Simulation summary

Ag₂GaBSe₄ (#82)
functional: DD-r2SCANH with spin-orbit coupling
calculated VBM–CBM gap: 2.05 eV

Zr8Ge7MoO32 (I-4)
functional: r2SCAN
calculated VBM–CBM gap: 1.66 eV